Calculated properties

monoclinic Al2InGaN4 (aluminum indium gallium nitride) in #8 | PBEsol+D3(BJ) (remark: doubtful: it includes the strain energy of another functional's geometry) | ΔE_mix vs. P3m1 AlGaN2 and P3m1 AlInN2 2.832 meV/atom